formula & case & method & remark & result \\
\hline
polar orthorhombic (Pca21) Hf0.5Zr0.5O2 with La on 6.25% of the cation sites and F on 3.12% of the anion sites & stress-free, one quasi-random Hf15Zr15La2O62F2 cell, single domain, axis 1 the long one and 3 along the polarization as counted from fluorite & DFT-HSE06 & not checked against measurements & d33 piezoelectric coefficient -1.8 pm/V; d31 piezoelectric coefficient -5.5 pm/V; d32 piezoelectric coefficient -1.3 pm/V; d15 piezoelectric coefficient -4.9 pm/V; d24 piezoelectric coefficient 7.1 pm/V; d33,f (clamped film, along c) -3.62 pm/V \\
polar orthorhombic (Pca21) ZrO2 with Lu on 12.5% of the cation sites and Nb on 12.5% of the cation sites & stress-free, one quasi-random Zr24Lu4Nb4O64 cell, single domain, axis 1 the long one and 3 along the polarization as counted from fluorite & DFT-PBEsol & not checked against measurements & d33 piezoelectric coefficient -2.5 pm/V; d31 piezoelectric coefficient -4.1 pm/V; d32 piezoelectric coefficient -2.9 pm/V; d15 piezoelectric coefficient -4.1 pm/V; d24 piezoelectric coefficient 10.9 pm/V; d33,f (clamped film, along c) -4.71 pm/V \\
polar orthorhombic (Pca21) Hf0.25Zr0.75O2 with uncompensated vacancies on 6.25% of the O sites & stress-free, one quasi-random Zr24Hf8O60 cell, single domain, axis 1 the long one and 3 along the polarization as counted from fluorite & DFT-PBEsol & not checked against measurements & d33 piezoelectric coefficient -5.5 pm/V; d31 piezoelectric coefficient -0.8 pm/V; d32 piezoelectric coefficient -2.6 pm/V; d15 piezoelectric coefficient -2.5 pm/V; d24 piezoelectric coefficient 8.5 pm/V; d33,f (clamped film, along c) -6.73 pm/V \\
wz-Ga$_{0.75}$Sc$_{0.25}$N with a cation-site Lu concentration of 4.17% & single-domain, fully relaxed Ga$_{34}$Sc$_{12}$Lu$_2$N$_{48}$ supercell, one special quasi-random structure & r²SCAN+rVV10 & this method missed its lab check & d33 piezoelectric coefficient 10.9 pm/V; d31 piezoelectric coefficient -4.3 pm/V; d15 piezoelectric coefficient -3.5 pm/V; d33,f (clamped film, along c) 6.68 pm/V \\
polar Pca2₁ phase of Hf$_{0.5}$Zr$_{0.5}$O$_2$ with 12.5 cat.% V and N on 6.25% of anion sites & unstressed, one Hf$_{14}$Zr$_{14}$V$_4$O$_{60}$N$_4$ special quasi-random structure, single-domain, long axis labelled 1, positive 3 along the polarization relative to the fluorite parent phase & DFT (LDA) & not checked against measurements; uncertain, as one strain is very soft & d33 piezoelectric coefficient -2.9 pm/V; d31 piezoelectric coefficient -7.9 pm/V; d32 piezoelectric coefficient -2.9 pm/V; d15 piezoelectric coefficient -8.2 pm/V; d24 piezoelectric coefficient 10.4 pm/V \\
polar orthorhombic (Pca21) ZrO$_2$ with Y on 12.5% of the cation sites and compensating vacancies on 3.12% of the O sites, with the dopants filling adjacent cation planes in turn, normal to the polar phase's b axis & zero stress, Zr$_{28}$Y$_4$O$_{62}$ supercell, single domain, axis 1 ∥ long axis, axis 3 ∥ P (fluorite reference) & DFT-r2SCAN & not checked against measurements; the polar phase is strongly distorted; functionals disagree widely & d33 piezoelectric coefficient 0.2 pm/V; d33,f (clamped film, along c) -0.91 pm/V \\
Mg-doped wurtzite GaN with 12.5% cation substitution and compensating N vacancies on 4.17% of N sites & single-domain, fully relaxed Ga$_{42}$Mg$_6$N$_{46}$ supercell, one special quasi-random structure & DFT-PBEsol & the same calculation in r2SCAN+rVV10 missed its lab check; the gap is narrow, which makes responses unsure & d33 piezoelectric coefficient 4.6 pm/V; d31 piezoelectric coefficient -2.2 pm/V; d15 piezoelectric coefficient -4.5 pm/V; d33,f (clamped film, along c) 3.29 pm/V \\
wz-AlN with a cation-site Lu concentration of 41.7% & single-domain, fully relaxed Al$_{28}$Lu$_{20}$N$_{48}$ supercell, one special quasi-random structure & r²SCAN+rVV10 & this method missed its lab check & d33 piezoelectric coefficient 24.6 pm/V; d31 piezoelectric coefficient -9.9 pm/V; d15 piezoelectric coefficient -3.4 pm/V; d33,f (clamped film, along c) 11.64 pm/V \\
polar orthorhombic (Pca21) HfO$_2$ with Ga on 12.5% of the cation sites and Ta on 12.5% of the cation sites & unstressed, one Hf$_{24}$Ga$_4$Ta$_4$O$_{64}$ special quasi-random structure, single-domain, long axis labelled 1, positive 3 along the polarization relative to the fluorite parent phase & DFT-r2SCAN & not checked against measurements; the polar phase is strongly distorted; uncertain, as one strain is very soft; functionals disagree widely & d33 piezoelectric coefficient -17.0 pm/V \\
wurtzite BeO with Zn on 4.17% of the cation sites & stress-free, one quasi-random Be46Zn2O48 cell, single domain & DFT-HSE06 & not checked against measurements & d33 piezoelectric coefficient 0.8 pm/V; d31 piezoelectric coefficient -0.5 pm/V; d15 piezoelectric coefficient -0.4 pm/V; d33,f (clamped film, along c) 0.63 pm/V \\
polar orthorhombic (Pca21) ZrO$_2$ with In on 12.5% of the cation sites and Ta on 12.5% of the cation sites & unstressed, one Zr$_{24}$In$_4$Ta$_4$O$_{64}$ special quasi-random structure, single-domain, long axis labelled 1, positive 3 along the polarization relative to the fluorite parent phase & DFT-PBEsol & not checked against measurements & d33 piezoelectric coefficient -2.7 pm/V; d31 piezoelectric coefficient -6.0 pm/V; d32 piezoelectric coefficient -2.0 pm/V; d15 piezoelectric coefficient -4.6 pm/V; d24 piezoelectric coefficient 9.1 pm/V; d33,f (clamped film, along c) -5.01 pm/V \\
Sc-doped wurtzite GaN with Sc on 16.7% of cation sites, confined to alternate (0001) planes & fully relaxed Ga$_{40}$Sc$_8$N$_{48}$ supercell, single-domain & r²SCAN+rVV10 & this method missed its lab check & d33 piezoelectric coefficient 4.9 pm/V; d31 piezoelectric coefficient -2.2 pm/V; d15 piezoelectric coefficient -3.8 pm/V; d33,f (clamped film, along c) 3.36 pm/V \\
Ca-Hf co-doped wurtzite Al$_{0.75}$Sc$_{0.25}$N with 2.08% Ca and 2.08% Hf on the cation sites & single-domain, fully relaxed Al$_{34}$Sc$_{12}$HfCaN$_{48}$ supercell, one special quasi-random structure & DFT-PBEsol & the same calculation in r2SCAN+rVV10 missed its lab check & d33 piezoelectric coefficient 19.3 pm/V; d31 piezoelectric coefficient -7.2 pm/V; d15 piezoelectric coefficient -3.2 pm/V; d33,f (clamped film, along c) 10.87 pm/V \\
wurtzite ZnO with Ca on 8.33% of the cation sites & stress-free, one quasi-random Zn44Ca4O48 cell, single domain & DFT-PBEsol & the same calculation in r2SCAN+rVV10 missed its lab check & d33 piezoelectric coefficient 16.5 pm/V; d31 piezoelectric coefficient -7.7 pm/V; d15 piezoelectric coefficient -13.3 pm/V; d33,f (clamped film, along c) 7.54 pm/V \\
wz-Al$_{0.67}$Sc$_{0.33}$N with a cation-site In concentration of 16.7% & single-domain, fully relaxed Al$_{24}$Sc$_{16}$In$_8$N$_{48}$ supercell, one special quasi-random structure & DFT-PBEsol & the same calculation in r2SCAN+rVV10 missed its lab check & d33 piezoelectric coefficient 23.7 pm/V; d31 piezoelectric coefficient -8.9 pm/V; d15 piezoelectric coefficient -3.5 pm/V; d33,f (clamped film, along c) 12.10 pm/V \\
wurtzite Al0.67Sc0.33N with Lu on 4.17% of the cation sites & stress-free, one quasi-random Al30Sc16Lu2N48 cell, single domain & DFT-PBEsol & the same calculation in r2SCAN+rVV10 missed its lab check & d33 piezoelectric coefficient 36.9 pm/V; d31 piezoelectric coefficient -13.0 pm/V; d15 piezoelectric coefficient -2.4 pm/V; d33,f (clamped film, along c) 16.60 pm/V \\
polar orthorhombic (Pca21) HfO2 with Y on 12.5% of the cation sites and compensating vacancies on 3.12% of the O sites, with the dopants filling adjacent cation planes in turn, normal to the polar phase's a axis & stress-free, Hf28Y4O62 cell, single domain, axis 1 the long one and 3 along the polarization as counted from fluorite & DFT-r2SCAN & not checked against measurements & d33 piezoelectric coefficient -1.6 pm/V; d31 piezoelectric coefficient -0.5 pm/V; d32 piezoelectric coefficient -2.5 pm/V; d15 piezoelectric coefficient -0.9 pm/V; d24 piezoelectric coefficient 9.7 pm/V; d33,f (clamped film, along c) -2.55 pm/V \\
wurtzite Al0.67Sc0.33N with La on 16.7% of the cation sites & stress-free, one quasi-random Al24Sc16La8N48 cell, single domain & r²SCAN+rVV10 & this method missed its lab check & d33 piezoelectric coefficient 22.0 pm/V; d31 piezoelectric coefficient -9.8 pm/V; d15 piezoelectric coefficient -7.3 pm/V; d33,f (clamped film, along c) 10.58 pm/V \\
wz-Al$_{0.83}$Sc$_{0.17}$N with a cation-site Gd concentration of 8.33% & single-domain, fully relaxed Al$_{36}$Sc$_8$Gd$_4$N$_{48}$ supercell, one special quasi-random structure & r²SCAN+rVV10 & this method missed its lab check & d33 piezoelectric coefficient 13.3 pm/V; d31 piezoelectric coefficient -5.2 pm/V; d15 piezoelectric coefficient -3.4 pm/V; d33,f (clamped film, along c) 8.21 pm/V \\
polar orthorhombic (Pca21) HfO$_2$ with Be on 3.12% of the cation sites and compensating vacancies on 1.56% of the O sites & unstressed, one Hf$_{31}$BeO$_{63}$ special quasi-random structure, single-domain, long axis labelled 1, positive 3 along the polarization relative to the fluorite parent phase & DFT-PBEsol & not checked against measurements & d33 piezoelectric coefficient -3.1 pm/V; d31 piezoelectric coefficient -2.5 pm/V; d32 piezoelectric coefficient -2.1 pm/V; d15 piezoelectric coefficient -2.0 pm/V; d24 piezoelectric coefficient 7.1 pm/V; d33,f (clamped film, along c) -4.51 pm/V \\
polar orthorhombic (Pca21) ZrO2 with Al on 12.5% of the cation sites, Si on 6.25% of the cation sites and compensating vacancies on 3.12% of the O sites & stress-free, one quasi-random Zr26Al4Si2O62 cell, single domain, axis 1 the long one and 3 along the polarization as counted from fluorite & DFT-PBEsol & not checked against measurements; the polar phase is strongly distorted; uncertain, as one strain is very soft & d33 piezoelectric coefficient -3.6 pm/V; d31 piezoelectric coefficient 3.0 pm/V; d32 piezoelectric coefficient -5.2 pm/V; d15 piezoelectric coefficient -19.1 pm/V; d24 piezoelectric coefficient 11.9 pm/V \\
wz-Al$_{0.83}$Sc$_{0.17}$N with a cation-site In concentration of 12.5% & single-domain, fully relaxed Al$_{34}$Sc$_8$In$_6$N$_{48}$ supercell, one special quasi-random structure & DFT (LDA) & the same calculation in r2SCAN+rVV10 missed its lab check & d33 piezoelectric coefficient 11.4 pm/V; d31 piezoelectric coefficient -4.6 pm/V; d15 piezoelectric coefficient -3.9 pm/V; d33,f (clamped film, along c) 7.07 pm/V \\
polar orthorhombic (Pca21) HfO2 with Zr on 75% of the cation sites & stress-free, one quasi-random Zr24Hf8O64 cell, single domain, axis 1 the long one and 3 along the polarization as counted from fluorite & DFT-PBEsol & not checked against measurements & d33 piezoelectric coefficient -2.4 pm/V; d31 piezoelectric coefficient -2.3 pm/V; d32 piezoelectric coefficient -2.7 pm/V; d15 piezoelectric coefficient -2.9 pm/V; d24 piezoelectric coefficient 9.0 pm/V; d33,f (clamped film, along c) -4.05 pm/V \\
B-La co-doped wurtzite AlN with 4.17% B and 4.17% La on the cation sites & single-domain, fully relaxed Al$_{44}$B$_2$La$_2$N$_{48}$ supercell, one special quasi-random structure & DFT (LDA) & the same calculation in r2SCAN+rVV10 missed its lab check & d33 piezoelectric coefficient 6.7 pm/V; d31 piezoelectric coefficient -2.8 pm/V; d15 piezoelectric coefficient -4.6 pm/V; d33,f (clamped film, along c) 4.84 pm/V \\
polar orthorhombic (Pca21) HfO2 with Al on 6.25% of the cation sites and compensating vacancies on 1.56% of the O sites, with the dopants filling adjacent cation planes in turn, normal to the polar phase's b axis & stress-free, Hf30Al2O63 cell, single domain, axis 1 the long one and 3 along the polarization as counted from fluorite & r²SCAN+rVV10 & not checked against measurements & d33 piezoelectric coefficient -2.6 pm/V; d31 piezoelectric coefficient -5.5 pm/V; d32 piezoelectric coefficient -1.2 pm/V; d15 piezoelectric coefficient -4.4 pm/V; d24 piezoelectric coefficient 7.5 pm/V; d33,f (clamped film, along c) -4.19 pm/V \\
wurtzite Al0.75Sc0.25N with compensating vacancies on 4.17% of the cation sites and compensating vacancies on 4.17% of the N sites & stress-free, one quasi-random Al34Sc12N46 cell, single domain & DFT-r2SCAN & - & d33 piezoelectric coefficient 25.4 pm/V; d31 piezoelectric coefficient -7.7 pm/V; d15 piezoelectric coefficient -1.7 pm/V; d33,f (clamped film, along c) 15.82 pm/V \\
ZrO$_2$ in the polar orthorhombic Pca2_1 structure with Ge replacing 6.25% of the cations, the dopants filling adjacent (001) cation planes of the polar phase in turn & zero stress, Zr$_{30}$Ge$_2$O$_{64}$ supercell, single domain, axis 1 ∥ long axis, axis 3 ∥ P (fluorite reference) & DFT-PBEsol & not checked against measurements; uncertain, as one strain is very soft & d33 piezoelectric coefficient -1.8 pm/V; d31 piezoelectric coefficient -4.6 pm/V; d32 piezoelectric coefficient -4.0 pm/V; d15 piezoelectric coefficient -8.8 pm/V; d24 piezoelectric coefficient 14.0 pm/V \\
Zn-Ta co-doped wurtzite AlN with 8.33% Zn and 4.17% Ta on the cation sites & single-domain, fully relaxed Al$_{42}$Zn$_4$Ta$_2$N$_{48}$ supercell, one special quasi-random structure & DFT-PBEsol & the same calculation in r2SCAN+rVV10 missed its lab check & d33 piezoelectric coefficient 7.3 pm/V; d31 piezoelectric coefficient -2.9 pm/V; d15 piezoelectric coefficient -3.2 pm/V; d33,f (clamped film, along c) 5.19 pm/V \\
wurtzite Al0.67Sc0.33N with Be on 12.5% of the cation sites and compensating vacancies on 4.17% of the N sites & stress-free, one quasi-random Al26Sc16Be6N46 cell, single domain & r²SCAN+rVV10 & this method missed its lab check & d33 piezoelectric coefficient 29.1 pm/V; d31 piezoelectric coefficient -9.8 pm/V; d15 piezoelectric coefficient -1.6 pm/V; d33,f (clamped film, along c) 15.76 pm/V \\
wurtzite-type Al$_{0.75}$Sc$_{0.25}$N containing Si at 6.25% of cation sites and charge-balancing cation vacancies at 2.08% of cation sites & single-domain, fully relaxed Al$_{32}$Sc$_{12}$Si$_3$N$_{48}$ supercell, one special quasi-random structure & DFT-PBEsol & the same calculation in r2SCAN+rVV10 missed its lab check & d33 piezoelectric coefficient 17.3 pm/V; d31 piezoelectric coefficient -5.9 pm/V; d15 piezoelectric coefficient -3.1 pm/V; d33,f (clamped film, along c) 10.90 pm/V \\
wurtzite AlN with In on 8.33% of the cation sites and La on 8.33% of the cation sites & stress-free, one quasi-random Al40In4La4N48 cell, single domain & DFT-r2SCAN & the same calculation in r2SCAN+rVV10 missed its lab check & d33 piezoelectric coefficient 6.1 pm/V; d31 piezoelectric coefficient -2.6 pm/V; d15 piezoelectric coefficient -5.1 pm/V; d33,f (clamped film, along c) 4.36 pm/V \\
Mg-W co-doped wurtzite GaN with 25% Mg and 8.33% W on the cation sites & single-domain, fully relaxed Ga$_{32}$Mg$_{12}$W$_4$N$_{48}$ supercell, one special quasi-random structure & DFT-r2SCAN & the same calculation in r2SCAN+rVV10 missed its lab check & d33 piezoelectric coefficient 4.7 pm/V; d31 piezoelectric coefficient -2.0 pm/V; d15 piezoelectric coefficient -3.0 pm/V; d33,f (clamped film, along c) 3.43 pm/V \\